Within r²SCAN+rVV10, the reaction AlMe2(OiPr) → AlC4H10O* + CH3* (AlMe2(OiPr) = isopropoxodimethylaluminium) at a full inhibitor layer of aniline (bound by aniline → C6H6N* + ½ H2; 2.0 per nm²) on pristine W(110) (in-plane cell area 1.48 nm²) is found to have a reacting Al-C distance at the transition state of 2.18 Å, a reacting Al-W distance at the transition state of 2.68 Å and a reacting C-W distance at the transition state of 2.50 Å. H_i migration in IrSi [#62] (fastest diffusion direction [010], 1 bar H2, dilute limit assumed, tunneling and compound formation neglected) was studied in r²SCAN+rVV10 + harmonic transition-state theory on rescaled r²SCAN geometries and vibrations (remark: not checked against measurements), where its log10 of the permeability in atoms/(m s) (100 °C) equals 5.6, its log10 of the permeability in atoms/(m s) (400 °C) equals 11.7 and its log10 of the permeability in atoms/(m s) (800 °C) equals 14.5. Within PBEsol (partly with r²SCAN force constants) + T-matrix and Boltzmann transport, Zr incorporated on the Zn sublattice in wurtzite ZnO [#186] (defect charge +2, concentration 1e20 cm⁻³, carrier-phonon scattering not included) (remark: the same calculation in r2SCAN missed its lab check on dopants that give free carriers; the defect's scattering is probably a little low; the change in the bonds probably reaches beyond the atoms calculated) is found to have a lattice thermal conductivity at 300 K (perpendicular to c) of 30.4 W/(m K) and a lattice thermal conductivity at 300 K (along c) of 27.8 W/(m K). Within optB88-vdW, BN [P63/mmc] (layered hexagonal structure, in tension along [0001], other stresses relaxed) (remark: not checked against measurements) is found to have an engineering tensile strain at the peak stress of 17.5 %. The reaction O-H* + Ru(EtCp)2 → O-Ru(EtCp)* + EtCpH (Ru(EtCp)2 = bis(ethylcyclopentadienyl)ruthenium) at a full inhibitor layer of ethanol (bound by EtOH + OH* → C2H5O* + H2O; 5.9 per nm²) on amorphous HfO2 with 6.7 OH per nm² (1.19 nm² cell) was studied in r²SCAN+rVV10 (remark: not checked against measurements; from a constrained structure, not a true saddle; one patch of a glass that a learned potential made), where its transition-state energy (relative to the separated reactants) equals 6.05 eV, its activation barrier (from the adsorbed state) equals 6.83 eV and its shift of the transition-state energy by the inhibitor (inhibited less uninhibited surface, each at its best site) equals 5.38 eV. The removal of one surface atom as PF3(g) on initially clean InP(110) after adsorption of 4.1 F atoms per nm² (1.47 nm² slab cell) was studied in r²SCAN+rVV10 (remark: not checked against measurements; a rebuilt layer, which a real surface needn't reach; an upper bound), where its removal energy (at the easiest site found, with any ligands taken from the surface) equals 0.67 eV. SiF(a) + H(a) → HF(a) + Si(a) on Rh(211) was studied in r²SCAN+rVV10//rev-vdW-DF2 (remark: the same calculation in rev-vdW-DF2 missed its lab check; the slab's lower magnetic state isn't used), where its activation barrier from the separately adsorbed reactants equals 2.13 eV. Within transition-state theory on r²SCAN+rVV10, the reaction AcOH → OAc* + H* (by O-H scission, with the H going to the surface's N; AcOH = acetic acid) on bare TiN(100) (1.16 nm² cell, gas at 10 Pa) (remark: this method missed its lab check on sticking probabilities; its electronic state is in doubt; the product can fall back, so it assumes a further step that takes 1 s; the saddle may be that of another motion) is found to have a log10 of the net rate per site in s⁻¹, ignoring competing reactions (150 °C) of 4.5, a log10 of the net rate per site in s⁻¹, ignoring competing reactions (250 °C) of 4.1, a log10 of the net rate per site in s⁻¹, ignoring competing reactions (350 °C) of 1.5 and a log10 of the net rate per site in s⁻¹, ignoring competing reactions (450 °C) of -0.5.